First-principles data

Q: What does r2SCAN on HSE06 geometries give for the Bi-vacancy pair (BiSi–VSi) in diamond cubic silicon (Fd3̄m, no. 227) (charge +1, spin 1, about Cs symmetry, nucleus: Si with 4 Si at 2.35 to 2.36 Å, 3.82 Å from the atom with the most spin, mean of 4 alike) (remark: the ground state is unsure)?
A: The Voronoi atomic spin population ρ is 0.031 electrons.

Task: estimate the DFT-HSE06 result for the As-Te pair (AsGa–TeAs) in zinc-blende gallium arsenide (F4̄3m, no. 216) (charge 0, spin 1/2, about C3v symmetry, nucleus: Ga with 4 As at 2.44 to 2.45 Å, 7.13 Å from the atom with the most spin, mean of 3 alike).
Answer: Voronoi atomic spin population ρ 0.006 electrons, integrated s spin density inside the atomic PAW sphere 0.002 electrons and net p-electron spin within the atom's projector augmented-wave sphere 0.003 electrons

Task: estimate the DFT-HSE06 result for the La-Y pair (LaHf–YHf) in hafnon (hafnium silicate) (charge 0, spin 1, about C1 symmetry, nucleus: Si with 4 O at 1.60 to 1.62 Å, 6.25 Å from the atom with the most spin) (remark: the defect's images may have set the spin's place).
Answer: Voronoi atomic spin population ρ -0.019 electrons, integrated s spin density inside the atomic PAW sphere -0.004 electrons, net p-electron spin within the atom's projector augmented-wave sphere -0.011 electrons and Nd↑ − Nd↓ in the atom's PAW sphere -0.005 electrons

Q: What does DFT-HSE06 give for the Lu-S pair (LuHf–SO) in monoclinic hafnium oxide (charge 0, spin 1/2, on the O site with 3 Hf at a mean 2.08 Å, about C1 symmetry, nucleus: Hf with 6 O at 2.05 to 2.23 Å and 1 S at 2.44 Å, 2.44 Å from the atom with the most spin) (remark: this charge is never the stable one)?
A: The Voronoi atomic spin population ρ is 0.010 electrons, the net p-electron spin within the atom's projector augmented-wave sphere is 0.001 electrons and the Nd↑ − Nd↓ in the atom's PAW sphere is 0.006 electrons.

Q: What does PBEsol on HSE06 geometries give for an Au dopant on a Si site (AuSi) in 3C-silicon carbide (F4̄3m, no. 216) (3C polytype, charge -1, spin 1, about C3v symmetry, nucleus: Si with 4 C at 1.82 to 1.90 Å, 3.06 Å from the atom with the most spin, mean of 3 alike) (remark: the ground state is unsure)?
A: The Voronoi atomic spin population ρ is 0.015 electrons.

Q: What does PBEsol on HSE06 geometries give for Si on Hf's site next to W on Hf's site in HfZrO4 (Pc) (polar orthorhombic phase, Hf and Zr in alternate (001) planes, charge 0, spin 1, about C1 symmetry, nucleus: Zr with 7 O at 2.06 to 2.26 Å, 3.35 Å from the atom with the most spin)?
A: The Voronoi atomic spin population ρ is 0.016 electrons.

Task: estimate the DD-PBE0 on HSE06 geometries result for a P-on-Ga antisite defect (PGa) in zinc-blende gallium phosphide (charge -1, spin 1/2, about C3v symmetry, nucleus: Ga with 4 P at 2.35 to 2.37 Å, 3.11 Å from the atom with the most spin, mean of 3 alike).
Answer: Voronoi atomic spin population ρ 0.007 electrons

Q: What does DD-PBE0 on HSE06 geometries give for a Co dopant on a Zr site (CoZr) in monoclinic zirconia (P2₁/c, no. 14) (charge +1, spin 2, about C1 symmetry, nucleus: Co with 6 O at 1.73 to 2.19 Å, part of the defect and with the most spin) (remark: a lower, rearranged state exists; the ground state is unsure)?
A: The Voronoi atomic spin population ρ is 2.538 electrons.